Q: What does r2SCAN + SOC give for C14 YOs2 (P63/mmc) (remark: not checked against measurements; the phonons aren't converged; the lattice has imaginary phonons at 295 K in one or more functionals)?
A: The resistivity–mean free path product for transport along a, constant-λ approximation is 16.7 ×10⁻¹⁶ Ω m², the product of bulk resistivity and electron mean free path for current along c, with constant mean free path is 8.98 ×10⁻¹⁶ Ω m² and the directionally averaged resistivity–mean free path product, constant-λ approximation is 13.0 ×10⁻¹⁶ Ω m².

Task: estimate the LAK on r2SCAN geometries result for a Zn atom (neighbours O at 1.90, 1.95 and 2.05 Å; nearest metal Zn at 2.85 Å; 2.08 Å from the defect) with the most spin in its sphere at an O vacancy holding one H (charge 0; as H on metal; the missing O was bonded to 1 Ga and 2 Zn; nearest metals Ga at 1.7 Å, Zn at 2.0 Å, Zn at 2.1 Å, Ga at 2.9 Å and Zn at 3.3 Å) in amorphous Ga-Zn oxide (Ga:Zn = 1:1) (remark: a learned potential made the glass; it may ionize in a larger cell; this form is never the stable one in HSE06).
Answer: site-projected s spin magnetisation (PAW sphere) 0.121 electrons, p spin population ρp inside the atom's PAW sphere 0.079 electrons and d spin density integrated over the atom's PAW sphere -0.012 electrons

Q: What does ωB97X-D3(BJ) give for the gas-phase abstraction RhF6 + SiCl3 → RhF5 + SiCl3F?
A: The ΔrS(298 K, 1 bar) is 17.2 J/(mol K) and the ΔZPE_rxn is 1.0 kJ mol⁻¹.

Q: What does hybrid DFT (HSE06) give for Al on Hf's site next to W on Hf's site in monoclinic HfO2 (P21/c) (charge 0, spin 1/2, about C1 symmetry, nucleus: O with 1 W at 1.96 Å and 2 Hf at 2.13 to 2.17 Å, 1.96 Å from the atom with the most spin)?
A: The isotropic hyperfine parameter a for ¹⁷O is 0.62 MHz, the electron–nuclear dipolar coupling constant T for ¹⁷O (A∥ = A_iso + 2T) is -7.20 MHz, the ¹⁷O quadrupole coupling constant is -3.74 MHz, the asymmetry of the EFG tensor is 0.89, the spin density integrated over the atom's Voronoi cell is 0.044 electrons and the p contribution to the site's PAW-sphere spin magnetisation is 0.017 electrons.

Q: What does HSE06+D3(BJ) + transition-state theory with a kT/h prefactor give for a host oxygen atom close to the amorphous Al₂O₃/SnO(001) interface (2.7 Å into the amorphous Al2O3 from interface 1, total charge +1, reaction: O-H → H on another O, sought towards the channel's middle) (remark: one path at one site in one model; not checked against measurements)?
A: The log10 kf (kf in s⁻¹, ZPE-corrected) at 125 °C is 4.7, the log10 kf (kf in s⁻¹, ZPE-corrected) at 400 °C is 8.3, the log10(k_rev/s⁻¹) with zero-point energy correction at 125 °C is -13.4 and the log10(k_rev/s⁻¹) with zero-point energy correction at 400 °C is -2.4.

Q: What does r2SCAN+rVV10 give for the band of the Si-H stretch of SiH3 bonded to Si (one mode per cell) at the reacting site after the step Si2H6(g) → SiH3* + SiH3* (at two bonded surface atoms (bare Si and bare Ge)) on otherwise H-covered Si(110) (1.3 nm² cell) (remark: the product may have lower forms)?
A: The harmonic wavenumber is 2243 cm-1, the anharmonic frequency (Morse estimate) is 2167 cm-1 and the harmonic wavenumber after deuteration (H → D) is 1616 cm-1.

Q: What does LAK on r2SCAN geometries give for an O atom (of a hydroxyl; neighbours Ga at 1.95 Å (which has 4 O), Ga at 2.24 Å (5 O), In at 2.24 Å (6 O); H at 0.995 Å; 0.99 Å from the defect) at interstitial H (charge +1; as a hydroxyl; nearest metals Ga at 2.4 Å, Ga at 2.5 Å, Ga at 2.6 Å, In at 2.8 Å and Ga at 2.8 Å) in amorphous In-Ga oxide (In:Ga = 1:5) (remark: such values missed their lab check; a learned potential made the glass)?
A: The oxygen-17 quadrupolar coupling C_Q is -4.23 MHz and the asymmetry ηQ of the quadrupole coupling tensor is 0.50.

Task: estimate the hybrid DFT (HSE06) result for a defect pair of Cl replacing S and a S-site vacancy (ClS–VS) in cubic ZnS (in its lowest form at each charge) (remark: it may have changed its form; not checked against measurements).
Answer: change in defect formation energy at +1.5% volumetric strain under hydrostatic deformation, charge state +1, Fermi level at the VBM 3 meV

Q: What does HSE06 on r2SCAN geometries give for Ge-site Pd impurity at the 90-degree Shockley partial dislocation in Ge (Fd-3m) (Burgers vector 1/6⟨112⟩, line along ⟨110⟩, glide plane (111), core structure: glide set, with the double-period reconstruction, one defect per 16.1 Å of line) (remark: the same calculation in r2SCAN missed its lab check in Si; an electronic state is unsure)?
A: The binding energy to the dislocation (positive = attractive) at a Fermi level 0.04 eV above the VBM is 1.06 eV and the binding energy to the dislocation (positive = attractive) at a Fermi level 0.61 eV above the VBM is 1.53 eV.

Task: estimate the ωB97M-V/SMD//B3LYP-D4 result for the second transition state in the aqueous cleavage of the Ge-Ge bond of Ge(SiH3)2(OH)-GeH3 (a cluster model of SiGe) by OH⁻ (3 further explicit waters, etchant at 1 mol/L, associative path; at this point: Ge-Ge breaks).
Answer: Ge(central)–Ge(leaving) Wiberg index 0.08, IAO-derived charge of the germanium center 0.82 e and intrinsic atomic orbital (IAO) charge of the departing germanium -0.40 e

Q: What does r2SCAN ΔSCF give for an In atom (with a share of the trapped electrons; neighbours O at 2.08, 2.10, 2.12 and 2.22 Å; nearest metal In at 2.99 Å; 1.99 Å from the defect) at an O vacancy with one H 2.5 Å away (charge -1; as H on metal; the missing O was bonded to 4 In; the metals nearest to the vacant site are In at 1.9 Å, In at 2.0 Å, In at 2.0 Å, In at 2.4 Å and In at 3.7 Å) in amorphous oxide with a metal composition of In:Ga:Zn = 4:1:1 (remark: not checked against measurements; a learned potential made the glass; the structure isn't a minimum in HSE06; it may ionize in a larger cell; metals trap two of the electrons, and in HSE06 such forms are almost never as stable as charge +1; includes a lasting rearrangement of the glass; without the cell's charged background, about 0.2 eV higher per unit of positive charge)?
A: The In 3d core-level shift (CLS) from the mean In binding energy in the pristine film is -0.45 eV.

Task: estimate the r2SCAN+rVV10 result for the reaction Si-C + CH3OH → Si-OCH3 + H-C of one molecule with one Si-C bond in organosilicate glass (SiCOH) with CH2 as a quarter of its bridges (modelled as Si32C16O48H32) (mean over 3 typical bonds) (remark: barely checked against measurements; the glass is a bond-switching model; probably about 0.2 eV too low, to judge by coupled cluster on molecules).
Answer: energy of the transition state with respect to the separated reactants (free molecule and glass) 1.79 eV and E_act with respect to the molecule's most favorable state next to the bond 2.27 eV

Q: What does harmonic transition-state theory on RPBE//rev-vdW-DF2 give for the formation of HCl* and Al* from AlCl* and H* on Rh(100) (remark: freeing the products takes more than this barrier; only an estimate, as no saddle converged; a reactant or product has no intact minimum)?
A: The log10 k_fwd (s⁻¹ per site, unit coverages) at 200 °C is -7.1, the log10 k_fwd (s⁻¹ per site, unit coverages) at 300 °C is -3.6 and the log10 k_fwd (s⁻¹ per site, unit coverages) at 400 °C is -1.1.

Task: estimate the DFT (r2SCAN) result for an In atom (bonded to 6 O at 2.12 to 2.43 Å) in amorphous oxide with a metal composition of In:Ga:Zn = 10:1:1 (defect-free, quenched sample 5) (remark: such values missed their lab check, which had only other elements; a learned potential made the glass; the sign means little, as η is near 1).
Answer: C_Q (e²qQ/h) of ¹¹⁵In -199 MHz and asymmetry ηQ of the quadrupole coupling tensor 0.91

Task: estimate the r2SCAN+rVV10 result for the band of the O-H stretch of weakly hydrogen-bonded OH bonded to Si (the higher in wavenumber of 2 such; 2 modes per cell) at the reacting site before the step O-SiMe3* + AlCl3 → O-AlCl2* + SiMe3Cl (earlier: SiMe3(NMe2) binds at O-H and loses NMe2 as HNMe2) on (101) surface of α-cristobalite SiO₂ with 4.9 Q³ silanols/nm² (1.6 nm² cell).
Answer: mean internuclear distance r of the bonds taking part in the stretch 0.965 Å, bond-parallel Cartesian force constant k∥ between the two bonded atoms 48.6 eV/Å² and H-bond length d(H···O) 2.42 Å

Task: estimate the rev-vdW-DF2 result for the reaction NH3* → NH2* + H* on Si/Ti-terminated C54-TiSi2(131) (axes a < b < c).
Answer: transition-state N–H bond length for the bond being broken 1.54 Å, ν_imag of the transition state (magnitude, slab frozen) 1057 cm-1, Bader charge on the adsorbate in the transition state (net) -0.49 e and zero-point energy correction to the forward activation energy -0.22 eV

Q: What does HSEsol give for a defect pair of Al replacing Si and H at an interstitial site (Al_Si–Hᵢ) in ZrSiO₄ (I4₁/amd) (in its lowest form at each charge) (remark: the pair may not be bound; not checked against measurements)?
A: The relaxation volume (charge state -2, electron reservoir at the VBM) is 8.6 Å³, the relaxation volume ΔV_rel of the -2 charge state, Fermi energy at the conduction band edge is 0.5 Å³, the rate of change of the formation energy with equibiaxial tensile strain in (001), charge -2, Fermi level at the top of the valence band is -27 meV/%, the dE_f/dε for uniaxial stress ∥ [100] (ε > 0 in tension, q = -2, EF = E_VBM, min. over orientations) is -23 meV/% and the upper limit over orientations of the formation energy vs. tensile strain slope, uniaxial stress along [100], charge -2, Fermi energy at the valence band edge is -2 meV/%.

Q: What does r2SCAN+rVV10//rev-vdW-DF2 give for the reaction SiCl* + H* → HCl* + Si* on Si/Ti-terminated Ti5Si3(0001) (remark: not checked against measurements; run without spin, with rev-vdW-DF2's change with spin added; the program warned about an electronic state)?
A: The surface reaction energy ΔE, each adsorbate in its own cell is 2.28 eV.

Q: What does DD-PBE0 on r2SCAN geometries give for an additional Ag atom in carbon-doped oxide (SiCOH) with one methyl per Si atom (mean over cells' lowest sites) (remark: not checked against measurements; the glass is a bond-switching model; this method may prefer other sites)?
A: The (+2/+1) CTL above the VBM is 0.30 eV.

Q: What does r2SCAN+rVV10 give for the reaction Si-C + HBr → Si-Br + H-C of one molecule with one Si-C bond in SiOCN (amorphous, 11 at% H, model formula Si₄₀O₄₀N₁₈C₁₀H₁₄) (at one 1.86 Å bond picked as typical, with the attacked Si bonded to 2 O, 1 N and 1 C, and the leaving C to 2 H and 2 Si at angles of 109°, 110° and 112° to the bond, in the product) (remark: the glass is a bond-switching model)?
A: The interatomic distance from the attacked Si center to the leaving-group C is 3.21 Å, the Si–Br_mol distance at the attacked Si is 2.19 Å, the Br(molecule)–H(transferred) distance is 4.85 Å and the internuclear distance r from the migrating H to the leaving-group C is 1.09 Å.

Q: What does rev-vdW-DF2 give for Fe/ZrN(100) (single adatom, bare surface) (remark: the same calculation in r2SCAN+rVV10 missed its lab check on metal adatoms; the program warned about an electronic state)?
A: The energy change on adsorbing an isolated atom on the surface (negative if bound) is -2.994 eV.

Q: What does DFT (r2SCAN) give for an In atom (with a share of the trapped electrons; neighbours O at 2.10, 2.24, 2.28 and 2.46 Å; nearest metal Ga at 2.62 Å; 2.2 Å from the defect) at an O vacancy holding one H (charge -1; as H on metal; the missing O was bonded to 3 In and 1 Ga; nearest metals Ga at 1.8 Å, In at 2.2 Å, In at 2.4 Å, In at 2.5 Å and Ga at 3.4 Å) in amorphous In-Ga-Zn oxide (In:Ga:Zn = 2:1:2) (remark: a learned potential made the glass; it may ionize in a larger cell; metals trap two of the electrons, and in HSE06 such forms are almost never as stable as charge +1)?
A: The defect-induced increase in the s-electron population of the atom's sphere is 0.18.

Task: estimate the hybrid DFT (HSE06) result for Os replacing Ga (OsGa) in monoclinic Ga₂O₃ (charge +2, spin 3/2, on the Ga site with 6 O at a mean 2.00 Å, about Cs symmetry, nucleus: Os with 6 O at 1.92 to 2.00 Å, part of the defect and with the most spin) (remark: transition-metal guests' couplings missed their lab check; much of the isotropic part may be the PAW potential's error; the PAW potential made test molecules' isotropic parts too large; the orbital term is left out, and may be large; the isotropic part lacks core polarization; in a test radical the isotropic part was over 25% off the all-electron value).
Answer: ¹⁸⁹Os A-tensor principal component of least magnitude -311 MHz, osmium-189 hyperfine tensor eigenvalue with the second-largest absolute value -316 MHz and principal ¹⁸⁹Os hyperfine coupling constant of largest magnitude -316 MHz

Q: What does hybrid DFT (HSE06) give for a Si vacancy near the interface of nitrided SiO2 on Si(110) (2.7 Å into the Si from interface 1, at a site bonded to 4 Si) (remark: one site in one model; one charge is only metastable; the defect moves or rebonds away from this site; includes a wider rearrangement of the stack; its rebonding leaves an atom further out short of a bond; this method missed its lab check)?
A: The thermodynamic charge-state transition energy (0/-1) from the top of the silicon valence band is 1.31 eV, the trap depth below the Si conduction band, 0/-1 transition is -0.18 eV, the (0/-1) charge transition level above the a-SiO₂ VBM is 4.78 eV and the Ec − E(0/-1), amorphous SiO₂ is 2.69 eV.

Task: estimate the PW6B95-D3(BJ)//ωB97X-D3(BJ) result for the gas-phase protolysis Ni(tmeda)ClF + HF → Ni(tmeda)F2 + HCl (tmeda: tetramethylethylenediamine) (remark: the same calculation in ωB97M-V missed its lab check on transition metals' reaction enthalpies).
Answer: ΔH_rxn at 298 K 59.0 kJ mol⁻¹

Q: What does r2SCAN+rVV10 give for a polar o-phase (Pca21) Hf₀.₅Zr₀.₅O₂ (111) film with 10 layers of metal ions and vacuum on both sides (polar axis c, Hf and Zr in alternate planes, with 1 × (F⁻ added on the positive face and O replaced by F on the negative face) per 45 Å² cell) (remark: not checked against measurements)?
A: The average bond distance in metal layer 1 counting from the positively polarised surface is 2.124 Å, the average bond distance in metal layer 2 counting from the positively polarised surface is 2.139 Å, the average bond distance in metal layer 3 counting from the positively polarised surface is 2.140 Å, the average bond distance in metal layer 4 counting from the positively polarised surface is 2.140 Å, the average bond distance in metal layer 5 counting from the positively polarised surface is 2.140 Å and the average bond distance in metal layer 6 counting from the positively polarised surface is 2.140 Å.

Q: What does rev-vdW-DF2 give for Al(acac)(CH₃)₂(ads) → Al(acac)(CH₃)(ads) + CH₃(ads) on Mo(111) (acac: acetylacetonate)?
A: The ν_imag of the transition state (magnitude, slab frozen) is 135 cm-1, the Bader charge on the adsorbate in the transition state (net) is -1.33 e and the zero-point energy correction to the forward activation energy is -0.06 eV.

Q: What does DFT-PBEsol give for vacancy-mediated Ca diffusion on the Y sublattice in cubic Y₂O₃ (Ia-3) (path: the lowest for long-range travel, charge -4) (remark: the pair may not be bound; not checked against measurements)?
A: The migration energy ΔEm is 2.54 eV.

Q: What does DD-PBE0 on HSE06 geometries give for Cr replacing Zr (CrZr) in monoclinic ZrO₂ (charge -2, spin 2, about C1 symmetry, nucleus: O with 1 Cr at 2.12 Å and 3 Zr at 2.14 to 2.25 Å, 2.12 Å from the atom with the most spin)?
A: The isotropic hyperfine parameter a for ¹⁷O is 0.99 MHz, the electron–nuclear dipolar coupling constant T for ¹⁷O (A∥ = A_iso + 2T) is -0.62 MHz, the ¹⁷O quadrupole coupling constant is -1.06 MHz and the spin density integrated over the atom's Voronoi cell is 0.024 electrons.

Q: What does ωB97X-D3(BJ) give for the product complex for the gas-phase ligand-exchange reaction MoH(O)₂Cl + SiH₄ → MoH₂(O)₂ + SiH₃Cl (singlet)?
A: The entropy relative to the separated reactants at 298 K and 1 bar is -132.5 J/(mol K) and the sum of Hirshfeld charges on the atoms of the first reactant is -0.09 e.

Task: estimate the DFT-PBEsol result for O-deficient, Lu-doped monoclinic ZrO₂ (P21/c), 6.25% of cation sites holding Lu and 1.56% of O sites empty for charge neutrality (clamped to the polar phase's (111) plane at +2% biaxial strain, in its own lowest orientation, one quasi-random Zr30Lu2O63 cell) (remark: not checked against measurements).
Answer: ΔE vs. polar Pca21 film -14.7 meV per formula unit

Q: What does RPBE//r2SCAN+rVV10 give for initially clean AlN(10-10) after adsorption of 6.5 F atoms per nm² (0.93 nm² cell) (remark: a rebuilt layer, which a real surface needn't reach)?
A: The vacuum level shift relative to the unmodified surface, referenced to the electrostatic potential deep in the slab is 1.66 eV.